Simulation summary

Cd2ZnS2Te (space group Imm2) was studied in HSE06, where its formation energy from the elements equals -0.71 eV/atom.
Experimentally, InAsO4 (phase not stated) has a formation enthalpy of -233.8 kcal/mol (298 K). orthorhombic indium orthoarsenate (space group Cmcm, no. 63) was studied in optB88-vdW (remark: doubtful: it includes the strain energy of another functional's geometry), where its formation energy from the elements equals -1.33 eV/atom.
Within rVV10, tetragonal barium iridium antimonide BaIr2Sb2 (space group I4/mmm, no. 139) is found to have a formation energy from the elements of -0.44 eV/atom.
Within TPSS, cubic Zr3Ag intermetallic (space group Pm-3n, no. 223) is found to have a formation energy from the elements of -0.03 eV/atom.